First-principles data

Formula & Symmetry & Method & Result \\
\hline
KYCu2Sb2 & No. 164 & r2SCAN+rVV10 & occupation n_3p per K atom 6.0; band center ε_3p − EF of occupied K states -14.91 eV; occupation n_4d per Y atom 2.1; band center ε_4d − EF of occupied Y states -2.94 eV; occupation n_3d per Cu atom 9.8; band center ε_3d − EF of occupied Cu states -3.25 eV \\
CaLa3C & No. 14 & DFT (r2SCAN) & N(EF) 0.65 per eV per atom \\
C13H12N4O & No. 2 & r2SCAN+rVV10 shifted to the HSE06 gap & refractive index in the long-wavelength limit 1.84; electronic contribution to the dielectric constant 3.39; index of refraction at 589 nm 1.92; long-wavelength birefringence 0.429; birefringence Δn at 589 nm 0.538; Abbe's number 13 \\
Sn2Si2O7 & No. 2 & DFT (r2SCAN) & modulus of hydrostatic compression 101 GPa \\
Na2ZnGeSe4 & No. 82 & r2SCAN+rVV10 & mean Bader charge on sodium atoms 0.86 e; mean Bader charge on zinc atoms 0.82 e; mean Bader charge on germanium atoms 1.07 e; mean Bader charge on selenium atoms -0.90 e \\
NaAcCr2O8 & No. 119 & DFT (r2SCAN) & mean atomic volume 15 Å³/atom \\
Cs2ZnZr2F12·6H2O & No. 14 & DFT (r2SCAN) & closest O–H contact distance 0.97 Å; closest H–F contact distance 1.67 Å; closest Zr–F contact distance 1.98 Å; closest Zn–O contact distance 2.10 Å; closest Cs–F contact distance 2.97 Å \\
Fe3N & No. 20 & DFT (r2SCAN) & Drude plasma frequency 2.40 eV; root mean square (RMS) electron velocity on the Fermi surface 2.27 ×10⁵ m/s; product of resistivity and mean free path 20.8 ×10⁻¹⁶ Ω m²; minimum unscreened plasma frequency 2.22 eV; ωp,max 2.61 eV; ρ × λ (best axis) 17.7 ×10⁻¹⁶ Ω m² \\
C11H17NO & No. 5 & r2SCAN+rVV10 & ΔE(VB1–VB2) 0.08 eV \\
La3RhAuO & P21/m & DFT (r2SCAN) & real part of the dielectric function at 633 nm -0.90; imaginary part of the dielectric function at 633 nm 11 \\
YVB4 & P6/mmm & DFT (r2SCAN) & Drude plasma frequency 3.99 eV; root mean square (RMS) electron velocity on the Fermi surface 5.34 ×10⁵ m/s; product of resistivity and mean free path 17.4 ×10⁻¹⁶ Ω m²; minimum unscreened plasma frequency 2.89 eV; ωp,max 4.44 eV; ρ × λ (best axis) 14.0 ×10⁻¹⁶ Ω m² \\
Ba2RhPd3Sn4 & P-4m2 & DFT (r2SCAN) & Im ε_inter at ħω = 0.5 eV 54; Im ε_inter at ħω = 0.75 eV 50; Im ε_inter at ħω = 1 eV 37; Im ε_inter at ħω = 1.25 eV 27; Im ε_inter at ħω = 1.5 eV 18; Im ε_inter at ħω = 2 eV 11 \\
Ba2Ag2AsP & No. 187 & hybrid DFT (HSE06) & calculated minimum direct band gap 0.90 eV; calculated Eg^SOC 0.75 eV \\
Ce2Ta2O7Cl2 & C2/m & r2SCAN+U & occupation n_2p per O atom 4.8; occupied O 2p band centre relative to the VBM -4.58 eV; occupation n_3p per Cl atom 5.4; occupied Cl 3p band centre relative to the VBM -3.81 eV \\
Ba2Mn2P2N & No. 12 & DFT (r2SCAN) & avg. spin mag. moment per Mn (own + induced) 3.67 Bohr magnetons \\
MoSiP3O11 & No. 167 & r2SCAN+U & electric field gradient (EFG) Vzz at phosphorus nuclei -5.48 ×10²¹ V/m²; P quadrupolar asymmetry parameter ηQ 0.91 \\